Calculated properties

Formula	Symmetry	Case	expt.	Theory	Theoretical energy band gap [eV]
BeMg2Te3	Cc	-	-	PBEsol+D3(BJ)	2.12
CaNi2Zr2	I4/mmm	on the lattice of CaZr2Ir2	-	LDA	0.00
CrNi4	I4/m	on the lattice of MoNi4	-	r²SCAN	0.00
AlGaN2	Pmmn	-1% biaxial strain in the (100) plane	-	r²SCAN	2.96
S5Se3Sn3Ta	Pm	-	-	HSE	0.00
InSe	F-43m	-	InSe (phase not stated): band gap = 1.2 eV	HSE06+D3(BJ)	0.00
GaAlAs2	Pmm2	on the lattice of GaAlP2	-	HSE	1.81
AuCu	P-6m2	-	-	r²SCAN	0.00